Calculated properties

orthorhombic Cu2AgP2 (Cmcm, No. 63); r2SCAN+rVV10; D_calc 5.89 g cm⁻³; E_compound − E_competing phases 278 meV/atom; cohesive energy (E_coh) 3.54 eV/atom; total density of states (TDOS) at E_F 0.26 per eV per atom
tetragonal MgSi7As2 (I-4m2, No. 119); HSE; calculated bandgap 0.7 eV
MgAlBO4 (Pnma); derived from r2SCAN and from diffusion Monte Carlo on cohesion (with LDA's fixed nodes); DMC atomization energy per unit volume 0.724 eV/Å³
CrSi (P213); r²SCAN; compression modulus 159 GPa
orthorhombic LaLuTe3 (Pnma, No. 62); r2SCAN+rVV10; formation enthalpy -1.7 eV/atom
cubic V6CoNi (Pm-3, No. 200); r²SCAN; net spin moment 0.0 μ_B/atom
monoclinic CuTaWO7 (Cc, No. 9); r2SCAN+rVV10; formation enthalpy -2.1 eV/atom
Ca2NiCoN2 (P42/mnm), double counting: fixed, bands: r2scan, kelvin: 600; r2SCAN+DMFT at 600 K with a fixed double counting, paramagnetic; PM-state E_gap (DMFT) 0.0 eV; DMFT long-time local moment along one axis in the paramagnetic state, maximum over sites 1.30 μB
hexagonal LiCaSeI (P6_3mc, No. 186); r²SCAN; V/N 29 Å3/atom
rhombohedral TiTa2N3 (R-3m, No. 166); r²SCAN; formation enthalpy -1.5 eV/atom
orthorhombic LiMnTe2 (Pbcn, No. 60); r²SCAN; largest site-resolved magnetic moment 4.17 μB; magnetization 0.50 T; magnitude of the spin polarization at the Fermi level 93 %; energy change from FM to the most stable non-FM ordering 78 meV per magnetic atom
Ba5Ta4O15 (P-3m1); r²SCAN; formation enthalpy -3.3 eV/atom